Computed values

α-Al₂O₃ [R-3c], Hᵢ–Hᵢ complex, charge 0, Ci symmetry, local vibrational mode: the 2nd highest of 5, mainly a rattling of the whole H2 molecule | PBEsol at r2SCAN's lattice | harmonic vibrational wavenumber 1266 1/cm
amorphous SiO₂ slab bearing 4.1 OH per square nanometer of surface, band of the skeletal bend at Si bonded to C and three O (the lower in wavenumber of 2 such; 2 modes per cell) at the reacting site after the step O-H* + SiPh(OMe)3 → O-SiPh(OMe)2* + MeOH, cell covering 1.5 square nanometres | rev-vdW-DF2 (remark: such values missed their lab check in r2SCAN+rVV10; one small patch, and a learned potential made the glass; the product may have lower forms; less sure, as it couples to atoms that were held) | mean harmonic wavenumber weighted by IR intensity 476 1/cm
beta-Si3N4 [P63/m], C on N's site next to C on Si's site, charge 0, Cs symmetry, local vibrational mode: the highest of 3, in a phonon gap | PBEsol at r2SCAN's lattice (remark: its lab check passed, but had no case like this; may lie within the host's longitudinal optical band) | harmonic vibrational wavenumber 796 1/cm
baddeleyite-type HfO₂, Sn(Hf)–N(O) complex, charge +4, at a 3-fold site of O, C1 symmetry, local vibrational mode: the highest of 2 | DFT-r2SCAN (remark: its lab check passed, but had no case like this) | harmonic vibrational wavenumber 1086 1/cm | harmonic vibrational frequency with the defect's ¹⁴N replaced by ¹⁵N 1065 1/cm | harmonic wavenumber after ¹⁶O → ¹⁸O isotopic substitution of one oxygen atom 1.35 Å from the defect's nitrogen 1069 1/cm
(2×1) reconstruction of clean Si(001), band of the Si-Si stretch of SiH2 bonded to two Si (mixed with the motion of the slab's own bonds; the higher in wavenumber of 2 such; one mode per cell) at the reacting site after the step SiH2(g) → SiH2* (at the two atoms of one dimer (bare Si and bare Si)), cell covering 2.4 square nanometres | r2SCAN+rVV10 (remark: the product may have lower forms) | ω_harm 515 1/cm | harmonic wavenumber ν̃ of the deuterated analogue (D instead of H) 504 1/cm
bare Ru(0001), band of the Mo-O stretch of O bonded to Mo and Ru (one mode per cell) at the reacting site after the step MoO2Cl2 → MoOCl2* + O*, 1.0 nm² cell | r2SCAN+rVV10 (remark: such values missed their lab check in r2SCAN+rVV10; the product may have lower forms) | ω_harm 801 1/cm
gaseous PdO(OH), name: hydroxooxopalladium | ωB97X-D3(BJ) | harmonic frequency ω_1 (of 6 modes, lowest first) 132 1/cm | harmonic frequency ω_2 (of 6 modes, lowest first) 177 1/cm | harmonic frequency ω_3 (of 6 modes, lowest first) 622 1/cm | harmonic frequency ω_4 (of 6 modes, lowest first) 642 1/cm | harmonic frequency ω_5 (of 6 modes, lowest first) 727 1/cm | harmonic frequency ω_6 (of 6 modes, lowest first) 3901 1/cm
otherwise H-covered Si0.25Ge0.75(001)-2×1, band of the antisymmetric deformation of GeH3 bonded to Si (4 modes per cell) at the reacting site after the step Ge2H6(g) → GeH3* + GeH3* (at the two atoms of one dimer (bare Si and bare Si)), 2.5 nm² cell | r2SCAN+rVV10 (remark: the product may have lower forms) | mean harmonic wavenumber weighted by IR intensity 878 1/cm | harmonic wavenumber ν̃ of the deuterated analogue (D instead of H) 624 1/cm
GaN, Hᵢ–Li(Ga) complex, charge -1, C3v symmetry, local vibrational mode: the 3rd highest of 6, mostly of atoms other than the defect's H and Li, in a phonon gap | DFT-r2SCAN (remark: its lab check passed, but had no case like this) | harmonic vibrational wavenumber 509 1/cm
gaseous GeOCl2⁻, doublet, anion of: dichlorooxogermanium | ωB97X-D3(BJ) | harmonic frequency ω_1 (of 6 modes, lowest first) 128 1/cm | harmonic frequency ω_2 (of 6 modes, lowest first) 185 1/cm | harmonic frequency ω_3 (of 6 modes, lowest first) 198 1/cm | harmonic frequency ω_4 (of 6 modes, lowest first) 319 1/cm | harmonic frequency ω_5 (of 6 modes, lowest first) 327 1/cm | harmonic frequency ω_6 (of 6 modes, lowest first) 863 1/cm
InP, V(In)–Si(In) complex, charge -2, Cs symmetry, local vibrational mode: the 3rd highest of 6 found about its light atoms | PBEsol at r2SCAN's lattice (remark: further local modes may be missing) | vibrational wavenumber in the harmonic approximation using a cell with 64 sites and a single k point 379 1/cm
pristine Co(0001), band of the antisymmetric C-H stretch of CH2 bonded to C and S (mixed with the antisymmetric C-H stretch of CH3 bonded to C; one mode per cell) at the reacting site after the step EtSH → SEt* + H* (EtSH dissociates at a bond to H), cell covering 0.8 square nanometres | rev-vdW-DF2 (remark: such values missed their lab check in r2SCAN+rVV10; the product may have lower forms) | ω_harm 3022 1/cm
4H-CSi, Oᵢ–Cᵢ complex, 4H polytype, charge 0, C1 symmetry, local vibrational mode: the 2nd highest of 6 | HSE06 at r2SCAN's lattice | harmonic vibrational wavenumber 1112 1/cm
hydroxylated (10-10) face of wurtzite-phase ZnO with singly coordinated OH at 3.0 nm⁻², bridging OH at 3.0 nm⁻² and molecular H₂O at 3.0 nm⁻², band of the scissor of OH2 bonded to Zn (4 modes per cell), cell covering 1.3 square nanometres | rev-vdW-DF2 (remark: such values missed their lab check in r2SCAN+rVV10) | mean harmonic wavenumber weighted by IR intensity 1641 1/cm
Ge(111) with a chemisorbed hydrogen overlayer, band of the Ge-H stretch of GeH bonded to three Ge (one mode per cell) at the reacting site before the step GeH3(g) + H* → GeH4(g) (at a surface Ge atom), cell covering 1.2 square nanometres | r2SCAN+rVV10 | ω_harm 2044 1/cm | ν_anh (Morse estimate) 1962 1/cm | harmonic wavenumber ν̃ of the deuterated analogue (D instead of H) 1455 1/cm
(10-10) surface of AlN with one NH₂ group bonded to each outermost aluminum and one hydrogen atom to each outermost nitrogen, band of the antisymmetric C-H stretch of CH3 bonded to N (mixed with the C-H stretch of CH3 bonded to N; the lower in wavenumber of 2 such; 5 modes per cell) at the reacting site after the step N-H* + Hf(NMe2)4 → N-Hf(NMe2)3* + HNMe2, cell covering 0.9 square nanometres | DFT-PBEsol (remark: the product may have lower forms) | mean harmonic wavenumber weighted by IR intensity 2855 1/cm